{"formula": "Ti2Fe4SiGe", "sg": "#123", "case": "3:3 superlattice", "xc": "HSE06", "atomic volume [Å³/atom]": 11.4}
{"formula": "MgAgCa2", "sg": "#11", "xc": "vdW-DF-cx", "density of states within about 0.4 eV of the Fermi energy [states/eV per atom]": 0.759}
{"formula": "PdNiSc2", "sg": "#123", "case": "1:1 superlattice", "xc": "HSE06", "calculated VBM–CBM gap [eV]": 0.00}
{"formula": "Ir7Ni4Co", "sg": "#65", "xc": "HSEsol", "calculated VBM–CBM gap [eV]": 0.00}
{"formula": "TaW3", "sg": "Fm-3m", "xc": "r2SCAN", "density of states within about 0.4 eV of the Fermi energy [states/eV per atom]": 0.386}
{"formula": "CoFe3", "sg": "#59", "xc": "PET-OMat-S (machine-learned potential)", "bulk elastic modulus [GPa]": 164}
{"formula": "PtPdYb2Sb2", "sg": "#115", "case": "1:1 superlattice", "xc": "HSE06", "density of states within about 0.4 eV of the Fermi energy [states/eV per atom]": 1.034}
{"formula": "NiCoSi2", "sg": "#25", "case": "1:1 superlattice", "xc": "PET-OMat-S (machine-learned potential)", "atomic volume [Å³/atom]": 11.4}
{"formula": "SrInBi2", "sg": "P4/mmm", "xc": "PBEsol", "bulk elastic modulus [GPa]": 43}
{"formula": "Al2ZnMg2", "sg": "#10", "xc": "MS0", "remark": "doubtful: it relaxed to a cell whose proportions differ from the given one's by over 8%", "atomic volume [Å³/atom]": 18.4}
{"formula": "WSTe", "case": "2D sheet, bilayer, 180° twist, S on top of W", "xc": "rev-vdW-DF2", "remark": "doubtful: the gap is so narrow that the bands may be crossed or inverted", "calculated direct band gap [eV]": 0.457}
{"formula": "Ni4Cr", "sg": "#87", "xc": "r2SCAN", "atomic volume [Å³/atom]": 10.5}
{"formula": "Cd3MgS4", "sg": "R3m", "xc": "HSE06", "formation energy from the elements [eV/atom]": -0.94}
{"formula": "CrWMn2O8", "sg": "Amm2", "case": "1 + 1 superlattice", "xc": "PBEsol+U", "net magnetization [Bohr magnetons per atom]": 0.83}
{"formula": "Zr4C", "sg": "Pm-3m", "xc": "PBEsol", "density of states within about 0.4 eV of the Fermi energy [states/eV per atom]": 1.122}
{"formula": "CdMnSe2", "sg": "#164", "case": "1:1 superlattice", "xc": "r2SCAN", "calculated VBM–CBM gap [eV]": 0.66}
{"formula": "HfCo2SiGe", "sg": "#107", "case": "1:1 superlattice", "xc": "PBEsol", "formation energy from the elements [eV/atom]": -0.67}
{"formula": "TiRbKCl5", "sg": "#47", "case": "1:1 superlattice", "xc": "PBEsol", "density of states within about 0.4 eV of the Fermi energy [states/eV per atom]": 0.352, "spin polarization near the Fermi level [%]": 92.83, "maximum local spin moment [μB]": 0.730}
{"formula": "MgZnPN3", "sg": "Cm", "case": "1 + 1 superlattice", "xc": "PET-OMat-S (machine-learned potential)", "Hill shear modulus [GPa]": 91.45, "E_VRH [GPa]": 230.0, "max. Γ phonon freq. (computed cell) [cm⁻¹]": 984.4, "ν (Hill average)": 0.258, "longitudinal sound velocity vl (polycrystalline) [km s⁻¹]": 8.244, "speed of sound (shear waves, polycrystal) [km s⁻¹]": 4.711}
{"formula": "In2AsP", "sg": "P4/mmm", "case": "1 + 1 superlattice", "xc": "r2SCAN", "formation energy from the elements [eV/atom]": -0.11}
{"formula": "SnGe4C", "sg": "#8", "xc": "r2SCAN", "formation energy from the elements [eV/atom]": 0.38}
{"formula": "CVMo", "sg": "#156", "case": "1:1 superlattice", "xc": "AM05", "atomic volume [Å³/atom]": 11.4}
{"formula": "In2SeS", "sg": "#129", "case": "2:2 superlattice", "xc": "SG4", "atomic volume [Å³/atom]": 23.0}
{"formula": "IrFeRh6", "sg": "#187", "case": "1:1 superlattice", "xc": "PBEsol", "ρ [g/cm^3]": 13.38, "average distance from each atom to its closest neighbor [angstrom]": 2.650, "lattice parameter a [angstrom]": 5.367, "cell parameter along the c axis [angstrom]": 4.305, "average distance d_avg from Ir to the 12 nearest atoms [angstrom]": 2.666, "average distance d_avg from Fe to the 12 nearest atoms [angstrom]": 2.667}